DFT results

[r2SCAN+rVV10//rev-vdW-DF2] the reaction Co(CO)3(NO)* → Co(CO)3* + NO* on Al/Co-terminated CoAl(110) precovered with 3.3 C2H5 per nm², 0.91 nm² cell (remark: the same calculation in rev-vdW-DF2 missed its lab check on clean surfaces' barriers; the barrier may be too high, as the path starts above the reactants' lowest state; the energy of spin polarization is rev-vdW-DF2's; the program warned about an electronic state; the slab's lower magnetic state isn't used): TS energy vs. gas-phase reactant = -2.56 eV
[PBE0-D3(BJ)//ωB97X-D3(BJ)] formation of RhH2(CH3O)(CO)3 from RhH(CO)3 and CH3OH by gas-phase oxidative addition (remark: the same calculation in ωB97M-V missed its lab check on activation energies): 298 K activation enthalpy for the singlet channel measured from the separated-reactant asymptote = 153.5 kJ/mol
[r²SCAN] Al3Ni2 (P-3m1, #164), manganese diffusion via vacancies, substitutional on the Ni site, paired with V_Ni: transition-state manganese magnetic moment = 3.02 μ_B, saddle-point relaxation volume = 7.5 Å3, shortest Mn–Al separation in the transition-state geometry = 2.45 angstrom, shortest Mn–Ni separation in the transition-state geometry = 2.64 angstrom
[LAK on r2SCAN geometries] amorphous oxide of Ga and Zn in the atomic ratio 1:2, Ga atom (bonded to 4 O; 2.66 Å from the defect) at interstitial H (charge -1; as a hydroxyl; nearest metals Zn at 2.2 Å, Zn at 2.4 Å, Zn at 2.4 Å, Zn at 2.5 Å and Zn at 2.6 Å) (remark: such values missed their lab check; a learned potential made the glass; metals trap two of the electrons, and in HSE06 such forms are almost never as stable as charge +1; includes a lasting rearrangement of the glass): gallium-71 quadrupolar coupling C_Q = 15.4 MHz
[PBEsol on HSE06 geometries] ZnGaInO4 (P2/m, #10), Al(Zn)-Li(Zn), Ga and Zn ordered in rows, charge +1, spin 1/2, about C1 symmetry, nucleus: Ga with 5 O at 1.87 to 2.12 Å, 1.92 Å from the atom with the most spin (remark: the sign means little, as η is near 1): ⁶⁹Ga nuclear quadrupole coupling eQV_zz/h = 6.24 MHz
[ωB97M-V//ωB97X-D3(BJ)] gaseous Sc(NEtMe)2(OH), name: bis(ethylmethylamido)(hydroxo)scandium: positive-ion energy change on relaxing from the neutral's geometry (ion undergoes rearrangement) = -0.77 eV
[r2SCAN+rVV10] RuCp2 adsorbed on β-Si3N4(10-10) with 4.5 NH2 and 4.5 NH per nm², coverage 0.76 per nm², intact (remark: not checked against measurements): adsorption energy (negative if bound) = -0.86 eV
[rev-vdW-DF2//r2SCAN+rVV10] α-cristobalite SiO2(101) with a surface fluorine density of 4.9 nm⁻², etch step (*O)SiF3 + CF3(g) → *O• + SiF3(CF3)(g) (CF3• breaking the last Si-O back bond, from the Si side; once the site has reacted with 2 HF), in-plane cell area of 1.63 nm² (remark: not checked against measurements): energy change on adsorption of the intact reactant (negative if bound) = -0.10 eV, energy of the separated products relative to the separated reactants = 2.35 eV, E(adsorbed products) − E(separated reactants) = 1.99 eV, desorption energy E_des of the volatile product = 0.36 eV
[r2SCAN-D4/SMD//B3LYP-D4] Si–Br bond scission by OH⁻(aq) in the Si(SiH3)3–Br cluster representing a halogen-etched Si surface, no additional explicit H2O molecules, 1 mol/L etchant, direct route without an adduct (remark: this method missed its lab check; the change with temperature is unreliable; rough, as its top isn't a saddle; with so few waters the barrier may be far off): log₁₀(k_TST/s⁻¹) per bond (80 °C, [etchant] = 1 M) = 9.6
[HSE06 ΔSCF on r2SCAN+rVV10 geometries] clean diamond(100)-(2×1) surface with symmetric dimers, surface C atom (bonded to H and 3 C; 0.1 Å above the adsorbate-free surface's top heavy atom) beside reacted AlMe2Cl (split into CH2AlCl (on C), CH3 (on C) and H (on C)), θ = 0.99 nm⁻² (remark: its lab check passed, but had no case like this; other products may be lower): C 1s core-level binding energy (CLBE, from the surface's pre-adsorption vacuum level, aligned to one measured peak) = 290.51 eV, XPS chemical shift of C 1s from the substrate component = -0.49 eV
[r²SCAN] TaN (P-62m, #189), Si(N) defect (remark: not checked against measurements; may not be converged with the cell's size): Si impurity formation energy, referenced to bulk Si and N2 = 6.59 eV
[r2SCAN on HSE06 geometries] A-La2O3, Zn(La) defect, spin-3/2 defect with charge +2 in a roughly C_3v configuration (remark: a lower, rearranged state exists; the ground state is unsure): total net spin on lanthanum atoms = -0.04 electrons, total net spin on oxygen atoms = 3.05 electrons, total net spin on zinc atoms = -0.01 electrons
[HSE06 on r2SCAN geometries] amorphous InGaZnO_x (In/Ga/Zn molar ratio 1/4/1), H atom (neighbours In at 1.83 Å (which has 5 O), Ga at 1.84 Å (4 O); nearest O at 2.32 and 2.53 Å) at an O vacancy holding two H (charge 0; as two H on metals; the missing O was bonded to 1 In, 1 Ga and 2 Zn; nearest metals Zn at 1.9 Å, Zn at 2.0 Å, In at 2.2 Å, Ga at 2.3 Å and Ga at 3.6 Å) (remark: such values missed their lab check, which had only other elements; a learned potential made the glass; includes a lasting rearrangement of the glass): ²H C_Q = 0.070 MHz, asymmetry parameter η of the electric field gradient tensor = 0.09
[r2SCAN on r2SCAN+rVV10 geometries] Si36O75H6 model of amorphous SiO2 with a 1:6 OH-to-Si ratio, reaction Si-OH + CH3OH → Si-OCH3 + H2O of one molecule with one Si-OH bond, at one typical 1.61 Å bond of the attacked SiO4 unit, leaving O attached to 1 H and 1 Si, its other bond at 123° to this one (remark: barely checked against measurements; the glass is a bond-switching model; probably about 0.2 eV too low, to judge by coupled cluster on molecules): reaction barrier measured from the free molecule and the empty glass = 1.37 eV
[GGA-PBEsol] bare Cu(111), band of the rock of CH2 bonded to C and S (mixed with the rock of CH3 bonded to C; one mode per cell) at the reacting site after the step EtSH → SEt* + H* (EtSH dissociates at a bond to H), 0.9 nm² cell (remark: not checked against measurements; the product may have lower forms): per-cell infrared absorption intensity for light polarized normal to the surface = 1.4 km/mol
[optB88-vdW//rev-vdW-DF2] Si2Cl6 on Co/Si-terminated CoSi(100) with 2.6 preadsorbed CH2CHCH2 per nm², A = 1.17 nm² (remark: the same calculation in rev-vdW-DF2 missed its lab check on clean surfaces; it may split as it lands): adsorption energy E_ads (negative = bound) = -1.62 eV